Ag₂PdY (I4/mmm, No. 139), (112) face
functional: r2SCAN meta-GGA
work function: 3.92 eV

calcium metatantalate (Pnma, No. 62), (201) face
functional: r2SCAN meta-GGA
ionization energy: 6.25 eV

cadmium hafnate (Pnma, No. 62), (121) face
functional: r2SCAN meta-GGA
surface energy: 1.39 J/m2

Mn2Sb3O6Cl (P2/c)
functional: r2SCAN+U+rVV10
calculated least direct gap: 2.45 eV
calculated band gap with spin-orbit coupling: 2.44 eV